Calculated properties

tetragonal Ag3 Ba1 In4 (space group P4/mmm) / DFT (r2SCAN) / formation energy: -0.26 eV per atom
TiVC (space group I-42d) / WC (remark: doubtful: it includes the strain energy of another functional's geometry) / formation energy: -0.64 eV per atom